## ScTa5Nb3 (Imm2)
HSE06 results
volume: 18.6 Å3/atom

## Ti3Ag (P4/nmm), Au substituting for Ag, 1 in 8
OFR2 results
remark: doubtful: it includes the strain energy of another functional's geometry
substitutional energy: -0.69 eV

## Mg₂Pb₃GeSn₂Se₈ (C2/m, No. 12)
r2SCAN results
formation energy per atom: -0.67 eV/atom

## Rh₈Co (I4/mmm, No. 139)
MACE-MPA-0 (machine-learned potential) results
remark: not the ground state
volume: 13.9 Å3/atom

## CuInS₂ (Pna2₁, No. 33), (010) face, 7.7 Å thick film
LDA results
remark: doubtful: it includes the strain energy of another functional's geometry
surface energy per unit area: 0.63 J/m²

## ZrTi₂MoGe₂ (P4mm, No. 99)
PBEsol results
stiffness matrix element C33: 308.5 GPa
stiffness matrix element C44: 74.72 GPa
Hill-averaged Poisson ratio: 0.308
v_L (polycrystal): 5.895 km/s
polycrystalline transverse sound velocity: 3.105 km/s
Debye temperature from elastic constants: 408.2 K

## Sr₂GeNAs (P2₁/m, No. 11)
r2SCAN results
formation energy per atom: -0.90 eV/atom

## Al₂Se₃ (I4₁md, No. 109), neutral V(Al), 30-atom simulation cell, Al-rich chemical potentials
LDA results
remark: doubtful: it includes the strain energy of another functional's geometry
formation energy E_f: 3.54 eV